cubic RbCl (100) deposited on orthorhombic RbO (011) | r2SCAN+rVV10 with HSE06 band edges | valence offset (film less substrate): -3.76 eV | conduction offset (film less substrate): -0.96 eV
amorphous Zn0.8Al0.2O1.1/GaN gate stack | dielectric-dependent PBE0 (remark: a learned potential made the glass) | computed insulator gap: 3.922 eV
interface of PbTiO3 with CaHfO3 (substrate: CaHfO3(001)) | a dielectric-dependent hybrid+SOC | hole barrier from the first layer into the second: 1.475 eV | computed first layer's gap: 2.370 eV | computed second layer's gap: 6.698 eV
cubic ZnSe (110)/hexagonal MoSe2 (0001) | r2SCAN+rVV10 | work of separation: 0.24 J/m² | shortest distance across: 3.54 Å | interface dipole: 0.02 eV
Fm-3m CaF2(110) on Im-3m W(110) | r2SCAN+rVV10 (remark: an idealized interface; this method failed its lab check) | inverse interface capacitance with relaxed ions: -1.2 m²/F | added equivalent oxide thickness with relaxed ions: -0.4 Å
MgCu2 on 6H-SiC(000-1) | r2SCAN with HSE06 band edges (remark: this method failed its lab check) | electron barrier: 1.54 eV | hole barrier: 1.37 eV
film of Be on In2AsP (110) | r2SCAN with HSE06 band edges (remark: this method failed a lab check: a barrier's change between two contacts on one III–V crystal; this method failed a lab check: a barrier's change between two nitrides or other such compounds on Si or Ge) | electron barrier: -0.43 eV | hole barrier: 1.18 eV
cubic CuI (110) deposited on tetragonal CuInSe2 (110) | HSE06 (remark: not checked against measurements) | valence offset (film less substrate): 0.11 eV | conduction offset (film less substrate): 1.92 eV
film of ZrIr2 on In2AsP (001) | r2SCAN | interface energy: 0.51 J/m²
hexagonal Pt2B (0001)/tetragonal Cu2HgGeS4 (110) | r2SCAN+rVV10 | shortest distance across: 2.28 Å | interface dipole: -0.21 eV
film of Pt2Ga3 on AlGaN2 (10-10) | r2SCAN | interface energy: 1.40 J/m²
Cu(001) on TiO2-ended SrTiO3(001) (cubic perovskite structure) | r2SCAN+rVV10 with HSE06 band edges | electron barrier: 0.24 eV
2D heterostructure In2Se3-oct/TeO2 | r2SCAN+rVV10 with HSE06 band edges | electron barrier from the lower sheet into the upper: -2.430 eV
film of Ag on AlGaAs2 (110) | r2SCAN | interface energy: 0.93 J/m²
Fm-3m Na2O(111) on C2/m Lu2Si2O7(110) | r2SCAN+rVV10 with HSE06 band edges | valence offset (film less substrate): 1.07 eV | conduction offset (film less substrate): -2.06 eV
cubic SrPd2 (111)/α-GaGeTe (0001) | r2SCAN+rVV10 | shortest distance across: 2.59 Å | interface dipole: -0.99 eV
antiperovskite Ti3InN (110)/rhombohedral LaSb5O12 (10-14) stack | r2SCAN+rVV10 with HSE06 band edges (remark: this method failed a lab check: a barrier's change between two metals on one substrate) | electron barrier: 1.59 eV | hole barrier: 3.12 eV
C15 ScNi2 (111)/TaN (11-20) [P-6m2] | r2SCAN+rVV10 | work of separation: 3.89 J/m² | shortest distance across: 1.93 Å | contact potential: 0.01 eV
film of PtAl2 on H-terminated diamond (111) | r2SCAN with HSE06 band edges (remark: this method failed its lab check) | electron barrier: 4.70 eV | hole barrier: 0.59 eV
film of VSn2 on AlN (000-1) | r2SCAN | interface energy: 1.86 J/m²
Rh(001) on KTaO3(110) (cubic perovskite structure) | r2SCAN+rVV10 (remark: this method failed a lab check: a work of adhesion's change between two substrates) | work of separation: 1.36 J/m² | work of adhesion (at most twice the metal's surface energy): 1.36 J/m² | contact angle: 124 degrees
O_i at the Sc3Si5(11-20)/Si(001) interface, impurity sheet density 1.12×10¹⁴ cm⁻² | r2SCAN (remark: another sort of site lies lower; an idealized interface; this method failed its lab check) | energy relative to the main interface site (as an interstitial, in the interior of Si): 1.50 eV | energy relative to the main interface site (as an interstitial, in the interface): 0.00 eV | energy relative to the main interface site (as an interstitial, in the interior of Sc3Si5): 1.02 eV | energy relative to the main interface site (in place of Si, in the interior of Sc3Si5): 0.92 eV
Fm-3m Ni(111) on P63/mmc Ru(0001) | r2SCAN+rVV10 | work of separation: 4.78 J/m² | shortest distance across: 2.38 Å | contact potential: 0.05 eV
R-3m NaTlO2(10-11) on Ibam SiSe2(100) | r2SCAN+rVV10 | work of separation: 0.20 J/m² | shortest distance across: 2.79 Å | interface dipole: -0.27 eV